First-principles data

With r²SCAN+rVV10, we obtain for In2TaNb2S6 (space group R32) a CIELAB lightness L* of 66, a colour parameter a* of 0.00, a color parameter b* of -8 and a CIE 1976 a,b chroma of 8.
With r²SCAN shifted to the HSE06 gap, we obtain for AlScAg2O4 (space group P-3m1, No. 164) a long-wavelength refractive index of 2.20, an optical dielectric constant of 4.82, a RI at 589 nm of 2.28, an optical anisotropy Δn in the long-wavelength limit of 0.075, a birefringence at a wavelength of 589 nm of 0.100 and a V_d of 19.